Simulation summary

TiNiSi₄ (space group #166); PBEsol; volume 14.4 Å³/atom